Q: What does ωB97X-D3(BJ) give for TaBr3F2 + HF → TaBr2F3 + HBr (gas-phase protonolysis)?
A: The r(Ta–Br) of the reacting bond in the first reactant is 2.42 angstrom, the Ta-Br Mayer BO (reacting bond, reactant 1) is 1.19, the Hirshfeld charge q_Ta in reactant 1 is 0.65 e, the reacting H-F bond distance in reactant 2 is 0.93 angstrom and the BO_Mayer(H–F) of the reacting bond in reactant 2 is 0.97.